Simulation summary

| Compound | Case | Functional | Remark | Isotropic hf interaction constant a of ⁶⁹Ga [MHz] | Anisotropic part (A∥ − a_iso)/2 of the ⁶⁹Ga hyperfine interaction [MHz] |
|---|---|---|---|---|---|
| wurtzite GaN | Co substituting for Ga, charge -1, spin 3/2, about C3v symmetry, nucleus: Ga with 4 N at 1.91 to 1.96 Å, 3.18 Å from the atom with the most spin, mean of 6 alike | DD-PBE0 on HSE06 geometries | the isotropic part lacks core polarization | 3.17 | -0.50 |